We ran SevenNet-0 (machine-learned potential) on Sr2RhO4 (strontium rhodium oxide) [I4/mmm] and found that its volume is 14.2 Å³/atom.
When SnZrO3 (tin zirconium oxide) [R3m] is calculated with PBE+D3(BJ)-ATM (remark: without LO-TO splitting), the highest zone-center phonon is 572 cm-1.
When PtNi3Si4 (platinum nickel silicide) [R3] (-4.5% equibiaxial strain in (0001)) is calculated with DFT (PBEsol), the volume is 11.8 Å³/atom.
When an ultrathin sheet of MoS2 (molybdenum sulfide) is calculated with DFT (PBEsol), the mean distance to the nearest neighbour is 2.391 Å, the height between the outermost atoms is 3.117 Å, the lattice constant a is 3.141 Å and the mean distance from the Mo site to its 6 nearest neighbours is 2.391 Å.
We ran DFT (PBEsol) on MnPtNi6 intermetallic [Fm-3m] (-1.2% equibiaxial strain in (111)) and found that its magnetic moment is 0.92 μB/atom.
We ran r2SCAN meta-GGA on TlYS2 (thallium yttrium sulfide) [R-3m] and found that its volume is 26.2 Å³/atom.
We ran DFT (PBE) on GeSiN2O [Cm] (-1.5% biaxial strain in the (001) plane) (remark: doubtful) and found that its energy relative to the unstrained cell is 5.634 meV/atom.
We ran PET-MAD-S 1.6 (machine-learned potential) on LiAgSb2Cl12 [R-3m] (at 5 GPa) and found that its volume is 27.6 Å³/atom.
When Co3PtSi4 [R3] is calculated with GFN1-xTB (tight binding) (remark: without LO-TO splitting), the highest zone-center phonon is 391 cm-1.
When MgSiN2 [R3m] is calculated with DFT (PBE), the volume is 11.1 Å³/atom.
When Ge5Sn3 [P3m1] is calculated with BLYP+SOC, the volume is 30.7 Å³/atom.
When AlInSb2 [P-4m2] (+1.5% uniaxial strain along [001]) is calculated with PET-OMAD-S (machine-learned potential), the volume is 31.9 Å³/atom.
When La2ScAlO6 (lanthanum scandium aluminum oxide) [I4/m] (uniaxial [100] strain of +1%) is calculated with DFT (PBEsol), the electron effective mass is 0.68 m_e.
When Ag2Cd intermetallic [Immm] (-1.2% equibiaxial strain in (001)) is calculated with DFT (PBE) (remark: doubtful), the energy relative to the unstrained cell is 2.075 meV/atom.
We ran PW91 on La3BiAl2O9 (lanthanum bismuth aluminum oxide) [P4/mmm] (remark: doubtful: it includes the strain energy of another functional's geometry) and found that its formation energy is -2.63 eV/atom.
When Si2CGe [P3m1] (-0.5% equibiaxial strain in (0001)) is calculated with DFT (PBEsol), the density of states within about 0.4 eV of the Fermi level is 0.209 states/eV per atom, the energy relative to the unstrained cell is 0.684 meV/atom and the mean in-plane stress, positive in tension is -0.951 GPa.
When MnIrGe [Pnma] is calculated with DFT (PBE), the formation energy is -0.22 eV/atom.
We ran DFT (PBE) on a sheet of Pt3Te2 (-2% biaxial strain in its plane) and found that its work function is 3.72 eV.
We ran DFT (PBEsol) on AuSiAs [F-43m] (on the lattice of NiSiAs) (remark: doubtful) and found that its density of states within about 0.2 eV of the Fermi level is 0.132 states/eV per atom.
We ran HSE06@PBE on MgAgHBr2 [Pmmm] and found that its computed smallest direct gap is 3.592 eV.
We ran DFT (PBE) on Mn2SSe [P3m1] (-0.8% equibiaxial strain in (10-10)) (remark: not the ground state) and found that its magnetic moment is 2.49 μB/atom.
We ran PET-OMat-S (machine-learned potential) on CSi5 [I-4m2] and found that its elastic constant C44 is 82.51 GPa.
We ran DFT (PBEsol) on Li4NbZn3O8 (lithium niobium zinc oxide) [R-3m] and found that its density is 4.916 g/cm³, its mean distance to the nearest neighbour is 2.030 Å, its lattice constant a is 5.991 Å, its lattice constant c is 14.50 Å and its mean distance from the Zn site to its first shell of neighbours is 2.078 Å.
We ran rVV10+U on KLaSn2O6 (potassium lanthanum tin oxide) [P4/mmm] (remark: doubtful) and found that its hole mass (harmonic mean over directions) is 2.016 m_e.
We ran vdW-DF on Ge3Si5C5Sn3 [P3m1] (remark: doubtful: it includes the strain energy of another functional's geometry) and found that its formation energy is 0.47 eV/atom.
We ran PET-OMAD-S (machine-learned potential) on GaInAsP [R3m] and found that its formation energy is -0.22 eV/atom.
We ran PBE+D3(BJ) on SnGe3Si2N8 [Pm] (remark: doubtful: it includes the strain energy of another functional's geometry) and found that its formation energy is -0.32 eV/atom.
When Mo2SeTe3 [P3m1] (ε = +1.5% along [11-20], all other strain components zero) is calculated with rev-vdW-DF2, the computed band gap is 0.54 eV.
When V3MoO6 [R3] (+2.4% biaxial strain in the (0001) plane, other dimensions held) is calculated with PET-OMat-S (machine-learned potential), the energy relative to the unstrained cell is 16.60 meV/atom and the mean in-plane stress, positive in tension is 9.371 GPa.
When InGa3O6 [R-3] (R-3 order with 50% unlike pairs) is calculated with GFN1-xTB (tight binding), the energy relative to the R3 order is 6.552 meV/atom.
When CuVBr2F [P2/m] (at 10 GPa) is calculated with HSE03, the computed band gap is 1.87 eV.
When NaMnH3 (sodium manganese hydride) [Pm-3m] (+1.5% equibiaxial strain in (111)) is calculated with MS2 (remark: not the ground state), the largest spin moment on one atom is 4.005 μB.